magnesium cadmium mercury telluride (MgCdHg₄Te₆) [P3m1], ε_biax = +1.5% in the (0001) plane, all other strains zero
functional: MN15
calculated lowest direct bandgap: 1.089 eV

PdFe₈ intermetallic [I4/mmm]
functional: PET-OMat-S (machine-learned potential)
remark: without LO-TO splitting
highest optical phonon frequency at Γ: 323 1/cm

Cd₂SeTe [P3m1]
functional: PET-MAD-S 1.6 (machine-learned potential)
remark: without LO-TO splitting
highest optical phonon frequency at Γ: 191 1/cm

SnNbS₂Se₂ [P3̄m1], +2.4% biaxial strain parallel to (0001)
functional: optB88-vdW
density of electronic states g(E) within roughly 0.2 eV on either side of the Fermi level: 0.425 states/eV per atom

In₅P₄Sb [Imm2]
functional: r2SCAN+D3(BJ)-ATM+SOC
average volume per atom: 27.1 Å³ per atom

CuNa₄RbO₂Se [P4/mmm], lattice fixed to that of KNa₄CuO₂Se
functional: LDA
calculated lowest direct bandgap: 1.790 eV

PbSiC [Imm2]
functional: PET-OMat-S (machine-learned potential)
bulk modulus: 80 GPa

IrNiCu intermetallic [I4mm]
functional: PBEsol+SOC
density of electronic states g(E) within roughly 0.2 eV on either side of the Fermi level: 1.335 states/eV per atom

magnesium molybdenum nitride (MgMoN₂) [P6₃/mmc]
functional: r2SCAN+D3(BJ)
remark: without LO-TO splitting
highest optical phonon frequency at Γ: 804 1/cm

zinc-blende boron phosphide, +1% strain applied along the [110] axis
functional: BLYP
strain-induced change in total energy: 1.327 meV atom⁻¹
uniaxial tensile stress (negative in compression): 3.481 GPa

anti-ThCr2Si2-type BiGd₂O₂
functional: MACE-MPA-0 (machine-learned potential)
average volume per atom: 21.2 Å³ per atom

TiNiPtAl [F-43m]
functional: SCAN
calculated band gap: 0.00 eV

Pb₂CdSSe₂ [Cmc2₁]
functional: LDA
average electron effective mass: 0.24 mₑ

PbSnGe₃Si₃ [Pm], -2% biaxial strain parallel to (001)
functional: OFR2
density of electronic states g(E) within roughly 0.2 eV on either side of the Fermi level: 0.075 states/eV per atom

Ti2VZn [P4/mmm]
functional: PBEsol
softest optical mode frequency at q = 0 (negative if unstable): 167.4 1/cm

L12 trinickel aluminide
functional: HSE06
net magnetization: 0.30 Bohr magnetons per atom
observed: saturation moment per atom = 0.0563 μB (magnetization measurement)